Simulation summary

1. Sc₆Ni₂Si (Immm, No. 71): r2SCAN E_f -0.4 eV/atom
2. Ge4TeSe3 (R3m): r2SCAN+rVV10 E_f -0.1 eV/atom
3. Nb₈Fe (R3̄, No. 148): r2SCAN+rVV10 E_f 0.1 eV/atom
4. SrAu5Zn (I-4m2): r2SCAN E_f -0.5 eV/atom
5. sodium indate (R3̄m, No. 166): HSE06+D3 E_f -1.8 eV/atom
6. CaLa2Cu6 (P6/mmm): r2SCAN E_f -0.1 eV/atom
7. Mn₄RuAl₅ (P4/m, No. 83): r2SCAN E_f -0.4 eV/atom
8. Ca₄MgPb₃ (I4/mcm, No. 140): r2SCAN E_f -0.6 eV/atom
9. Zr₅Ge₃ (P6₃/mcm, No. 193): r2SCAN+rVV10 E_f -0.9 eV/atom
10. PrPd₄Ag (F4̄3m, No. 216): r2SCAN E_f -0.5 eV/atom
11. Zn₃CoFe₈O₁₆ (R3m, No. 160): r2SCAN+U E_f -1.7 eV/atom
12. Cu2ZnSiSe4 (Pmn21): r2SCAN+rVV10 E_f -0.5 eV/atom
13. ErCoC (P4₂/mmc, No. 131): PBEsol E_f -0.4 eV/atom
14. wurtzite-derived Mg₂PN₃: r2SCAN+rVV10 E_f -1.2 eV/atom
15. Pr2Ni (C2/m): r2SCAN E_f -0.2 eV/atom
16. NbMo₃ (Fm3̄m, No. 225): r2SCAN+rVV10 E_f -0.1 eV/atom
17. BiScS₃ (R3c, No. 161): r2SCAN+rVV10 E_f -1.3 eV/atom
18. cinnabar (mercury sulfide) (P3₂21, No. 154): HSE06+D3 E_f -0.3 eV/atom; vs measured: formation enthalpy = -58.16 kJ/mol (298 K, red form)
19. HfGe₂O₆ (C2/c, No. 15): r2SCAN E_f -2.4 eV/atom
20. SmCuAl (P6̄2m, No. 189): r2SCAN E_f -0.5 eV/atom
21. barium sulfate (Pnma, No. 62): r2SCAN E_f -2.5 eV/atom; vs measured: formation enthalpy = -1473 kJ/mol (barite, 298 K)
22. CaZnSn (P6₃mc, No. 186): r2SCAN E_f -0.6 eV/atom
23. Ba₃SrMo₄O₁₆ (P4̄, No. 81): r2SCAN+U E_f -2.7 eV/atom
24. CrMoO₄ (Cmmm, No. 65): r2SCAN E_f -2.2 eV/atom